First-principles data

| Crystal | System | Functional | Remark | Result |
|---|---|---|---|---|
| amorphous InGaZnO4 of low density (5.24 g/cm³) | O atom (bonded to 3 In and 1 Ga at 1.93 to 2.33 Å), defect-free, quenched sample 5 | LAK on r2SCAN geometries | such values missed their lab check; a learned potential made the glass | quadrupole coupling C_Q of ¹⁷O -2.27 MHz |
| reaction Mo(PhMe)2(g) + 14 O2(g) → Mo(s) + 14 CO2(g) + 8 H2(g) | - | r2SCAN+rVV10//rev-vdW-DF2 | this method missed its lab check, putting depositions too far uphill | electronic reaction energy -54.09 eV; reaction free energy with each gas at 1 bar (200 °C) -58.87 eV; reaction free energy with each gas at 1 bar (300 °C) -59.66 eV; reaction free energy with each gas at 1 bar (400 °C) -60.47 eV |